DFT results

DFT-r2SCAN gives holmium oxysulfide (Ho2O2S) (space group P-3m1) an electron DOS effective mass of 1.0 m_e, a conduction-band effective DOS at 300 K of 2.7e+19 cm⁻³, an E_CB2 − E_CB1 of 2.27 eV, a hole mass of 1.1 m_e, a hole DOS mass m_dh of 2.8 m_e and a VB effective density of states at 300 K of 1.2e+20 cm⁻³. r²SCAN+U gives K3CuNi2F9 (space group C2/m) an electron DOS effective mass of 4.7 m_e, a conduction-band effective DOS at 300 K of 2.5e+20 cm⁻³, a gap to the next-higher conduction band in the same spin channel of 2.57 eV, a hole mass of 29 m_e, a hole DOS mass m_dh of 14 m_e and a VB effective density of states at 300 K of 1.4e+21 cm⁻³. r²SCAN+U predicts that vanadium(III) fluoride (VF3) (space group P2_1/c) has an electron DOS effective mass of 8.6 m_e, a conduction-band effective DOS at 300 K of 6.3e+20 cm⁻³, a gap to the next-higher conduction band in the same spin channel of 0.00 eV, an absolute energy difference between the majority- and minority-spin conduction band edges of 1.26 eV, a hole mass of 9.1 m_e and a hole DOS mass m_dh of 6.6 m_e. DFT-r2SCAN predicts that vanadium dioxyfluoride (VO2F) (space group Cc) has an electron DOS effective mass of 3.8 m_e, a conduction-band effective DOS at 300 K of 1.8e+20 cm⁻³, an E_CB2 − E_CB1 of 1.06 eV, a hole mass of 3.3 m_e, a hole DOS mass m_dh of 5.7 m_e and a VB effective density of states at 300 K of 3.4e+20 cm⁻³.